Simulation summary

1. OSiMe3/OH-terminated a-SiO2 (2.1 and 2.1 groups/nm², respectively), band of the symmetric Si-O stretch of OH bonded to Si (mixed with the bend of OH bonded to Si; one mode per cell), A_cell = 1.5 nm²: r2SCAN+rVV10 (remark: such values missed their lab check in r2SCAN+rVV10; one small patch, and a learned potential made the glass) harm. freq. 949 cm⁻¹